Compound, Symmetry, System, Method, Result
MnAsTe2, "R-3m, #166", 1/1 superlattice, TM, electronic density of states near the Fermi level (within about 0.4 eV) 0.742 states/eV per atom; near-EF spin polarization -49.68 %; max. atomic spin moment ms 3.950 Bohr magnetons
Ta6AgAu, "P4/mmm, #123", 1/1 superlattice, BEEF-vdW, electronic density of states near the Fermi level (within about 0.4 eV) 0.905 states/eV per atom; polycrystalline shear modulus in the Voigt-Reuss-Hill approximation 60.69 GPa; Hill Young's modulus EH 163.1 GPa; stiffness matrix element C11 241.5 GPa; stiffness matrix element C12 165.3 GPa; stiffness matrix element C13 141.7 GPa
MgPbBi2, "P4/mmm, #123", -, DFT (r2SCAN), electronic density of states near the Fermi level (within about 0.4 eV) 0.482 states/eV per atom
MnCo2Sn, "P4/mmm, #123", -, HSE03, calculated energy gap 0.00 eV
Hf4Os2Al3In3, "P-6m2, #187", 1/1 superlattice, PET-OMAD-S (machine-learned potential), Debye temperature from elastic constants 301.3 K
La2MgPb, "Fm-3m, #225", -, hybrid DFT (HSE06), ΔHf -0.48 eV atom⁻¹
HfZrCu2Sn4, "P4mm, #99", -, PET-OMat-S (machine-learned potential), polycrystalline shear modulus in the Voigt-Reuss-Hill approximation 39.53 GPa; Hill Young's modulus EH 103.8 GPa; stiffness matrix element C11 149.1 GPa; stiffness matrix element C12 70.33 GPa; stiffness matrix element C13 68.45 GPa; stiffness matrix element C33 123.5 GPa
Cs3RbSn4Bi2Sb2, "Cm, #8", 1/1 superlattice, DFT (r2SCAN), ΔHf -0.40 eV atom⁻¹